[DD-PBE0] N occupying the oxygen site in a-InGaZnO4, in place of an O atom that had two Ga neighbors at 1.85 and 1.86 Å and one Zn neighbor at 2.11 Å (remark: a learned potential made the glass; not checked against measurements, and a related check on crystals missed; one site in one model): reaction energy of filling the O vacancy (negative if favourable) (from ½N2, charge 0 when empty and -1 when filled, Fermi level at the conduction band minimum) = -0.14 eV, reaction energy of filling the O vacancy (negative if favourable) (from ½N2, charge +2 when empty and -1 when filled, Fermi level at the conduction band minimum) = -1.08 eV